DFT results

* AuCrSeS in No. 160: HSE06 calculated min. direct gap 2.19 eV
* Rb3Ta3V2O14 in P31m: r2SCAN calculated min. direct gap 3.26 eV
* CsICl$_{4}$ in No. 15: r2SCAN+rVV10 calculated min. direct gap 2.63 eV
* cinnabar HgTe: HSE06 calculated min. direct gap 1.42 eV [experiment: HgTe (F-43m): band gap = 0.0 eV (300 K)]
* BiGeNbO$_{6}$ in No. 149: HSE06 calculated min. direct gap 3.09 eV
* CdSb2Br2 in P-3m1, no spin: rev-vdW-DF2 calculated min. direct gap 0.42 eV
* NiSiSe in No. 29: HSE06 calculated min. direct gap 0.85 eV
* SnTa$_{2}$O$_{6}$ in No. 15: HSE06 calculated min. direct gap 3.08 eV
* NbOI$_{2}$ in No. 5: r2SCAN+rVV10 calculated min. direct gap 1.09 eV
* LiZnP in No. 216: r2SCAN calculated min. direct gap 2.13 eV
* tetragonal BiOCl in No. 129: HSE06 calculated min. direct gap 4.10 eV [experiment: smallest direct gap = 3.5 eV (298 K, optical absorption)]
* Na$_{7}$Co$_{3}$Al$_{4}$O$_{14}$ in No. 12: HSE06 calculated min. direct gap 4.53 eV